Computed values

According to r2SCAN, GeO<sub>2</sub> grown in a hydrogen ambient (10^0 bar, 1300 °C, anion share 1) with Ga at a doping level of 10^15 cm⁻³ (remark: hydrogen from H2 or its compound with the anion, whichever gives it the lower chemical potential) has a Fermi level at 300 K of 0.276 eV, an acceptor level of 0.112 eV, a log10 of the compensating charge per cm³ of 13.2, a log10 of the solubility per cm³ of 20.78 and a supersaturation of -2.80 eV.